Ca2Au3 (space group P-3m1) by r²SCAN → energy of formation -0.7 eV per atom
TaNb$_{4}$VC$_{3}$ (space group P3m1) by HSE06 (remark: doubtful: it includes the strain energy of another functional's geometry) → energy of formation -0.7 eV per atom
Ta$_{3}$Pd (space group Pm$\bar{3}$n) by PET-OMAD-S (machine-learned potential) → energy of formation -0.2 eV per atom
Ti$_{2}$Ru$_{5}$Ir (space group Amm2) by HSE06 → energy of formation -0.4 eV per atom
LaPtBiO$_{6}$ (space group P312) by r²SCAN → energy of formation -1.7 eV per atom
RbIn2BiI6 (space group R3) by r²SCAN → energy of formation -0.9 eV per atom
Sc$_{2}$AsN (space group P4/mmm) by r²SCAN → energy of formation -1.3 eV per atom
Ga$_{4}$In (space group C2/m) by PET-OMat-S (machine-learned potential) → energy of formation 0.0 eV per atom
CsRbHgO$_{2}$ (space group I4mm) by PBEsol → energy of formation -1.1 eV per atom
Hf$_{4}$AlSiC$_{2}$ (space group P$\bar{6}$m2) by MACE-MPA-0 (machine-learned potential) → energy of formation -0.8 eV per atom
W3Fe (space group Cmmm) by SevenNet-l3i5 (machine-learned potential) (remark: doubtful: it relaxed to a cell whose proportions differ from the given one's by over 8%) → energy of formation 0.0 eV per atom
ZnNS$_{3}$ (space group C2/m) by r2SCAN+rVV10+SOC → energy of formation 0.1 eV per atom
Pd$_{3}$AuSn$_{2}$ (space group P$\bar{3}$m1) by PBEsol → energy of formation -0.4 eV per atom
SrLu$_{2}$S$_{2}$H$_{4}$ (space group I4/mmm) by SOGGA → energy of formation -1.1 eV per atom
Lu$_{2}$S$_{2}$O$_{6}$ClF (space group Pm) by r²SCAN → energy of formation -2.5 eV per atom
K$_{3}$Ta$_{2}$NbO$_{9}$ (space group P$\bar{3}$m1) by r2SCAN+D3(BJ)-ATM → energy of formation -2.9 eV per atom
Cu2RhAl3 (space group Cmmm) by HSE06 → energy of formation -0.6 eV per atom
AuCu$_{3}$In$_{2}$ (space group Amm2) by LDA (remark: doubtful: it includes the strain energy of another functional's geometry) → energy of formation 0.0 eV per atom
Fe$_{2}$PdAl$_{3}$ (space group P$\bar{3}$m1) by RPA@PBEsol (remark: doubtful: it includes the strain energy of another functional's geometry) → energy of formation -0.4 eV per atom
MgInAlO$_{4}$ (space group R3m) by vdW-DF-cx (remark: doubtful: it includes the strain energy of another functional's geometry) → energy of formation -2.6 eV per atom
Al$_{3}$B$_{2}$N$_{5}$ (space group R3m) by PBEsol → energy of formation -1.1 eV per atom
Au$_{2}$AgIn (space group I4/mmm) by optB88-vdW → energy of formation -0.1 eV per atom
RuGa$_{2}$Al$_{6}$ (space group P$\bar{6}$2m) by HSE06 → energy of formation -0.3 eV per atom
Rb2LiZrOF5 (space group I4mm) by AM05 → energy of formation -3.2 eV per atom
BaSrMg$_{4}$Ag$_{6}$ (space group P6/mmm) by HSE06 → energy of formation -0.2 eV per atom
HfCuGa (space group P$\bar{6}$m2) by PBEsol → energy of formation -0.4 eV per atom
TiCoIrAl (space group Pmmm) by PET-OMat-S (machine-learned potential) → energy of formation -0.7 eV per atom
Y$_{2}$NiGa (space group P4/mmm) by LDA → energy of formation -0.5 eV per atom
AgAuCdGeTe4 (space group I-4) by r²SCAN → energy of formation -0.2 eV per atom
TiPdNiGa (space group F$\bar{4}$3m) by PBEsol → energy of formation -0.6 eV per atom
LiBeZrAu (space group F$\bar{4}$3m) by r²SCAN → energy of formation -0.3 eV per atom
LiCdAs (space group R$\bar{3}$m) by r2SCAN+rVV10 → energy of formation -0.4 eV per atom